Simulation summary

When Cl at the (11-24)[1-100] symmetric tilt grain boundary in hcp Ru (most stable site, one solute atom per 0.65 nm²) is calculated with r2SCAN, the shortest Cl-Ru distance from the solute is 2.31 Å, the Bader charge of the Cl solute is -0.56 e and the Voronoi volume of the Cl solute is 14.4 Å³.